Simulation summary

the study of doping limits (r2SCAN, against HSE06's band edges) run on silver molybdenum oxide Ag2MoO4 in Fd-3m finished: CBM energy minus n-type Fermi-level pinning energy = 1.65 eV
the study of doping limits (r2SCAN+rVV10, against HSE06's band edges) run on Li3MgBeAl7Sb4Te8 in P1 finished: CBM energy minus n-type Fermi-level pinning energy = 0.94 eV, lowest Fermi level attainable by p-type doping, referenced to the VBM = 0.64 eV, minimum of the electron and hole doping limits = 0.64 eV
the study of doping limits (r2SCAN+rVV10, against HSE06's band edges) run on LaAsTe in Pnma finished: CBM energy minus n-type Fermi-level pinning energy = -0.70 eV, lowest Fermi level attainable by p-type doping, referenced to the VBM = -0.46 eV, minimum of the electron and hole doping limits = -0.70 eV
the study of doping limits (r2SCAN+rVV10, against HSE06's band edges) run on mercury zinc telluride HgZnTe2 in P-4m2 finished: CBM energy minus n-type Fermi-level pinning energy = 0.06 eV, lowest Fermi level attainable by p-type doping, referenced to the VBM = -0.47 eV, minimum of the electron and hole doping limits = -0.47 eV
the study of doping limits (r2SCAN, against HSE06's band edges) run on ScWN3 in R3c finished: CBM energy minus n-type Fermi-level pinning energy = 0.13 eV, lowest Fermi level attainable by p-type doping, referenced to the VBM = 1.59 eV
the study of doping limits (r2SCAN+rVV10, against HSE06's band edges) run on Cs2NaSbBr6 in Fm-3m finished: CBM energy minus n-type Fermi-level pinning energy = 1.80 eV
the study of doping limits (r2SCAN, against HSE06's band edges) run on magnesium zinc sulfide MgZnS2 in P-4m2 finished: CBM energy minus n-type Fermi-level pinning energy = 0.02 eV, lowest Fermi level attainable by p-type doping, referenced to the VBM = 0.19 eV
the study of doping limits (r2SCAN+rVV10, against HSE06's band edges) run on CsGaSb4Si2Se12 in Cc finished: CBM energy minus n-type Fermi-level pinning energy = 0.84 eV, lowest Fermi level attainable by p-type doping, referenced to the VBM = 1.07 eV, minimum of the electron and hole doping limits = 0.84 eV
the study of doping limits (r2SCAN, against HSE06's band edges) run on K3AuO2 in Ibam finished: CBM energy minus n-type Fermi-level pinning energy = 1.44 eV
the study of doping limits (r2SCAN, against HSE06's band edges) run on Mg7Cd3O10 in P4/mmm finished: CBM energy minus n-type Fermi-level pinning energy = -0.43 eV
the study of doping limits (r2SCAN, against HSE06's band edges) run on aluminum nitride AlN in F-43m finished: CBM energy minus n-type Fermi-level pinning energy = -1.59 eV, lowest Fermi level attainable by p-type doping, referenced to the VBM = 0.44 eV
the study of doping limits (r2SCAN, against HSE06's band edges) run on Bi14O20(SO4) in Cm finished: CBM energy minus n-type Fermi-level pinning energy = 1.15 eV, lowest Fermi level attainable by p-type doping, referenced to the VBM = 1.39 eV
the study of doping limits (r2SCAN+rVV10, against HSE06's band edges) run on lithium mercury cadmium sulfide Li12HgCd5S12 in P-42m finished: CBM energy minus n-type Fermi-level pinning energy = 1.01 eV, lowest Fermi level attainable by p-type doping, referenced to the VBM = 0.89 eV, minimum of the electron and hole doping limits = 0.89 eV
the study of doping limits (r2SCAN+rVV10, against HSE06's band edges) run on barium zinc oxide BaZn3O4 in P3121 finished: CBM energy minus n-type Fermi-level pinning energy = -0.49 eV
the study of doping limits (r2SCAN, against HSE06's band edges) run on Cd2B2O5 in P-1 finished: CBM energy minus n-type Fermi-level pinning energy = 0.31 eV
the study of doping limits (r2SCAN+rVV10, against HSE06's band edges) run on MoTeSe in P63mc finished: CBM energy minus n-type Fermi-level pinning energy = -0.89 eV
the study of doping limits (r2SCAN+rVV10, against HSE06's band edges) run on Ca3TeSeS in P63mc finished: CBM energy minus n-type Fermi-level pinning energy = -1.06 eV, lowest Fermi level attainable by p-type doping, referenced to the VBM = -0.70 eV, larger of the n-type and p-type doping limits = -0.70 eV
the study of doping limits (r2SCAN+rVV10, against HSE06's band edges) run on magnesium zinc telluride Mg3ZnTe4 in P-43m finished: CBM energy minus n-type Fermi-level pinning energy = 0.28 eV
the study of doping limits (r2SCAN, against HSE06's band edges) run on zirconium tin oxide ZrSn3O8 in Pmn21 finished: CBM energy minus n-type Fermi-level pinning energy = -1.44 eV
the study of doping limits (r2SCAN+rVV10, against HSE06's band edges) run on barium copper oxide BaCu2O2 in I41/amd finished: CBM energy minus n-type Fermi-level pinning energy = 0.94 eV
the study of doping limits (r2SCAN, against HSE06's band edges) run on LiMg14InSeS15 in Cm finished: CBM energy minus n-type Fermi-level pinning energy = 0.98 eV, lowest Fermi level attainable by p-type doping, referenced to the VBM = 1.50 eV, minimum of the electron and hole doping limits = 0.98 eV
the study of doping limits (r2SCAN, against HSE06's band edges) run on AgZn6AlTe2S6 in Cm finished: CBM energy minus n-type Fermi-level pinning energy = 0.97 eV, lowest Fermi level attainable by p-type doping, referenced to the VBM = 0.92 eV, minimum of the electron and hole doping limits = 0.92 eV
the study of doping limits (r2SCAN+rVV10, against HSE06's band edges) run on LaPr2BiO4I4 in P4mm finished: CBM energy minus n-type Fermi-level pinning energy = 0.95 eV
the study of doping limits (r2SCAN, against HSE06's band edges) run on Ag3Cu3P2S8 in P1 finished: CBM energy minus n-type Fermi-level pinning energy = 1.38 eV, lowest Fermi level attainable by p-type doping, referenced to the VBM = -0.72 eV